First-principles data

Compound  Space group  Functional  Tc (isotropic Migdal–Eliashberg) [K]
ZrSiS  I4/mmm  isotropic Eliashberg theory in PBEsol  0.0